## CaLu2Cu3Si3 (P-6m2)
r²SCAN results
net magnetic moment μ: 0.0 μ_B/atom

## K2Cu2GeS4 (P2/c)
r²SCAN results
net magnetic moment μ: 0.0 μ_B/atom

## copper aluminium disulphide (CuAlS2) (P-4m2)
r²SCAN results
net magnetic moment μ: 0.0 μ_B/atom

## LaRu3Si2 (P6/mmm)
r²SCAN results
net magnetic moment μ: 0.0 μ_B/atom

## LSAO (SrLaAlO4) (Cmcm)
r²SCAN results
net magnetic moment μ: 0.0 μ_B/atom

## BaCuB2O5 (C2)
r²SCAN results
remark: the magnetic order is undecided
net magnetic moment μ: 0.1 μ_B/atom

## LiPt2Al (Fm-3m)
GGA-PBE results
net magnetic moment μ: 0.0 μ_B/atom

## Cd3(OH)6·2H2O (P-1)
r2SCAN+D4 results
net magnetic moment μ: 0.0 μ_B/atom

## Gd2Os2I (P-6m2)
r²SCAN results
remark: the magnetic order is undecided
net magnetic moment μ: 3.0 μ_B/atom

## Zr2P3Te (P4mm)
r²SCAN results
net magnetic moment μ: 0.0 μ_B/atom

## BeGaPTe (P3m1)
r2SCAN+rVV10 results
net magnetic moment μ: 0.0 μ_B/atom

## PbThBr6 (P-6)
r2SCAN+rVV10 results
net magnetic moment μ: 0.0 μ_B/atom

## PbF2 (Fm-3m)
HSE06+D3 results
net magnetic moment μ: 0.0 μ_B/atom

## double perovskite Ca2ScTaO6
r²SCAN results
net magnetic moment μ: 0.0 μ_B/atom

## KLiSiF6 (F-43m)
r²SCAN results
net magnetic moment μ: 0.0 μ_B/atom

## BaAu (Pnma)
GGA-PBE results
net magnetic moment μ: 0.0 μ_B/atom

## CsW2As2 (I4/mmm)
r²SCAN results
net magnetic moment μ: 0.0 μ_B/atom

## Ce2Os (I4/mmm)
GGA-PBE results
net magnetic moment μ: 0.0 μ_B/atom

## β-YDS (C2/m)
r²SCAN results
net magnetic moment μ: 0.0 μ_B/atom

## ZnGaON (Pmc2_1)
r2SCAN+rVV10 results
net magnetic moment μ: 0.0 μ_B/atom

## Li3ZnGaS4 (Pc)
r²SCAN results
net magnetic moment μ: 0.0 μ_B/atom

## CaNi4Zn2 (P4_2/mnm)
GGA-PBE results
net magnetic moment μ: 0.0 μ_B/atom

## Bi2MgS4 (R-3m)
r2SCAN+rVV10 results
net magnetic moment μ: 0.0 μ_B/atom

## ZrPtSi (F-43m)
r²SCAN results
net magnetic moment μ: 0.0 μ_B/atom

## TaVO5 (P4/n)
r²SCAN results
net magnetic moment μ: 0.0 μ_B/atom

## Pr4MgNi (F-43m)
r²SCAN results
remark: 4f moments left out
net magnetic moment μ: 0.0 μ_B/atom

## Ca2Mg3ZnN4 (P-3m1)
r²SCAN results
net magnetic moment μ: 0.0 μ_B/atom

## Ca6MoH12 (R-3)
r2SCAN+rVV10 results
net magnetic moment μ: 0.1 μ_B/atom

## GaThTe (P4/nmm)
r2SCAN+rVV10 results
net magnetic moment μ: 0.0 μ_B/atom

## La3Ni4B4C3 (I4/mmm)
r²SCAN results
net magnetic moment μ: 0.0 μ_B/atom

## LiPt2Sn (Fm-3m)
GGA-PBE results
net magnetic moment μ: 0.0 μ_B/atom

## La2CdSe4 (I-42d)
r2SCAN+rVV10 results
net magnetic moment μ: 0.0 μ_B/atom